Computed values

r2SCAN run on tetragonal Ti4Fe (I4/m, #87) (remark: without LO-TO splitting) finished: maximum zone-center phonon frequency (no LO-TO splitting) = 283 cm-1